First-principles data

Q: What does G0W0 with spin-orbit coupling give for Ag2HgGeSe3S (Cm)?
A: The theoretical bandgap is 0.73 eV.

Q: What does r²SCAN give for ScHf3Co8 (R3m)?
A: The bulk modulus K is 171 GPa.